Simulation summary

Crystal, System, Theory, Remark, Result
"initially bare MgO(100), after adsorbing 8.5 HBr per nm²", 1.41 nm² cell, r²SCAN+rVV10, "a rebuilt layer, which a real surface needn't reach", mean QTAIM (Bader) atomic charge of added H bonded to 1 O 0.58 e; mean H-O bond distance for added H coordinated to 1 O 0.972 Å
Si-terminated MnP-type RhSi(011) with Ni substituted for one Rh atom 0.5 Å below the surface, "shortest axis b, longest axis c", rev-vdW-DF2, -, height of the nickel atom over the uppermost atoms of the pristine surface -0.63 Å; off-centre displacement of the nickel atom 0.11 Å; distance between Ni and the closest Si atom 2.30 Å; distance between Ni and the closest Rh atom 2.72 Å; q_Bader(Ni) -0.33 e; maximum host-atom displacement Δr_max 0.06 Å
CHC adsorbed on Ni-terminated δ-Ni2Si(100) (axes b < a < c), -, r²SCAN+rVV10//rev-vdW-DF2, the same calculation in rev-vdW-DF2 missed its lab check, reaction energy of formation from gaseous CH4 and gaseous H2 3.48 eV
skutterudite rhodium triphosphide, structure optimized with r2SCAN, HSE06 + Boltzmann transport with a constant mean free path, "the same calculation in r2SCAN missed its lab check; its Fermi surface is small, so slight doping could change this greatly; the mean Hall coefficient's sign depends on the scattering that is assumed", low-field Hall coefficient R_0 at T = 295 K 329 ×10⁻¹⁰ m³/C
amorphous Al2O3 surface with OH at an areal density of 7.2 nm⁻², "Cl atom (bonded to In; Cl-In 2.45 Å) of intact adsorbed InCl3, adsorption density 0.90 nm⁻²", PBEsol ΔSCF on r²SCAN+rVV10 geometries, "not checked against measurements; one small patch, and a learned potential made the glass; the surface is metastable, as it has a lower form; a bond of the surface opens", Cl 2p3/2 BE shift (reference: Cl attached to In in InCl3 vapor) -2.64 eV
the gas-phase ion-pair formation e⁻ + Nb(SH)4 → Nb(SH)3⁺ + SH⁻ + e⁻, -, CCSD(T)//ωB97X-D3(BJ), not checked against measurements, "E_th (thermochemical, 0 K) 8.60 eV"
clean Pt(111) vs. amorphous SiO2 with 4.1 OH/nm², "initial uptake of MoCl5 with no inhibitor, precursor partial pressure 10 Pa", transition-state theory on rev-vdW-DF2//r²SCAN+rVV10 (no better than guessing on published processes), "this method missed its lab check on sticking probabilities; first steps on ideal surfaces, not a film's selectivity; one patch of a glass that a learned potential made; the limits are for a further step that takes 1 s or no time; the slab has a lower form; this approach missed its lab check on selectivity; uptake on Pt(111) may be too high; uptake on SiO2 may be too low", "lower limit of log10 of the uptake-rate ratio Pt(111)/SiO2 at 550 °C 0.3; upper bound of log_10(r_Pt(111)/r_SiO2), r = uptake rate, at 550 °C 2.8"
borophosphosilicate glass (BPSG) with 3 B and 2 P atoms per 14 Si atoms (Si28B6P4O75 cell), "one Xe atom, in the limiting constriction of one cell, whose centre lies 1.57 Å from the nearest atom of the undistorted network, shortest contact 2.83 Å for Xe···O", transition-state theory on r²SCAN+rVV10, not checked against measurements; the glass is a bond-switching model; a lower path may be missing; uncertain by an order of magnitude or more; a real film may be far more permeable, log10 of that cell's dilute-gas permeability in mol/(m s Pa) at 25 °C -55.6; log10 of that cell's dilute-gas permeability in mol/(m s Pa) at 200 °C -40.4; log10 of that cell's dilute-gas permeability in mol/(m s Pa) at 400 °C -32.7; log10 of that cell's dilute-gas permeability in mol/(m s Pa) at 900 °C -24.9